Task: estimate the r²SCAN+rVV10 result for KLiNp$_2$Te$_4$ in Cmcm.
Answer: magnetisation 0.35 T

Q: What does r2SCAN give for Ti$_4$C$_3$ in C2/m?
A: The absorption of a small sphere in water (400 to 700 nm) is 14 μm²/μm³ and the absorption of a small sphere in water (700 to 1350 nm) is 5.8 μm²/μm³.

Q: What does r2SCAN give for ScTi3Pd12 in P4/mmm?
A: The plasma frequency is 2.92 eV, the rms Fermi velocity is 6.82 ×10⁵ m/s, the resistivity times mean free path is 41.3 ×10⁻¹⁶ Ω m², the lowest plasma frequency is 2.67 eV, the highest plasma frequency is 3.03 eV and the resistivity times mean free path along best axis is 37.9 ×10⁻¹⁶ Ω m².

Q: What does r2SCAN give for NaAmP$_2$S$_6$ in P$\bar{1}$?
A: The net moment is 0.60 μB per atom.

Task: estimate the r²SCAN+rVV10 result for Cs2LiScI6 in P-3m1.
Answer: field gradient Vzz (Cs) 2.04 ×10²¹ V/m², field gradient's asymmetry (Cs) 0.00, quadrupole coupling size (Cs) 0.169 MHz, highest NQR line (Cs) 0.036 MHz, field gradient Vzz (Li) 0.015 ×10²¹ V/m² and field gradient's asymmetry (Li) 0.00

Q: What does r2SCAN give for B2 NiGa in Pm$\bar{3}$m?
A: The electrons per atom (filled shells, Ni 3d) is 8.9, the band centre from the Fermi level (filled shells, Ni 3d) is -2.21 eV, the electrons per atom (filled shells, Ga 4s) is 1.1, the band centre from the Fermi level (filled shells, Ga 4s) is -7.91 eV, the electrons per atom (filled shells, Ga 4p) is 2.4 and the band centre from the Fermi level (filled shells, Ga 4p) is -4.82 eV.

Task: estimate the HSE06 result for BaSnNb$_2$O$_8$ in C2/m.
Answer: calculated band gap 5.81 eV

Q: What does r2SCAN give for 121Sb Mössbauer spectroscopy of KSbBrF$_3$ in P$\bar{1}$?
A: The isomer shift against InSb (Sb) is -6.06 mm/s, the quadrupole coupling (Sb) is 13.10 mm/s, the field gradient Vzz (Sb) is -29.9 ×10²¹ V/m² and the field gradient's asymmetry (Sb) is 0.33.

Q: What does r2SCAN give for CaLaPdSi$_2$ in C2/m?
A: The interband ε2 (0.5 eV) is 32, the interband ε2 (0.75 eV) is 25, the interband ε2 (1 eV) is 21, the interband ε2 (1.25 eV) is 18, the interband ε2 (1.5 eV) is 19 and the interband ε2 (2 eV) is 13.

Q: What does r²SCAN+U give for Mn$_3$In$_2$Sb$_3$O$_{14}$ in C2/m?
A: The mean Bader charge (Mn) is 1.68 e, the mean Bader charge (In) is 1.98 e, the mean Bader charge (Sb) is 3.12 e and the mean Bader charge (O) is -1.31 e.

Q: What does r2SCAN give for Ca2RuSbO6 in P21/c?
A: The electrons per atom (filled shells, O 2p) is 5.1 and the band centre from the valence band top (filled shells, O 2p) is -4.31 eV.

Task: estimate the r2SCAN result for La$_2$NiAu$_3$ in Pmm2.
Answer: energy of formation -0.72 eV per atom